Computed values

| Formula | System | Functional | Remark | Migration barrier of the pair of substitutional In and a vacancy on Cu sites (along [-101]) [eV] | Migration barrier of the pair of substitutional In and a vacancy on Cu sites (along [1-21]) [eV] | Migration barrier of the In interstitial or interstitialcy (along [-101]) [eV] | Migration barrier of the In interstitial or interstitialcy (along [1-21]) [eV] |
|---|---|---|---|---|---|---|---|
| In diffusion along the coincidence interface of Cu(111) with β-Si3N4(0001) | matched at 9:1 surface cells, rotated by 0°, Si3N4 strained by -0.3% and -0.3% | r²SCAN | this method missed its lab check; an idealized interface | 1.44 | 1.44 | 1.99 | 1.99 |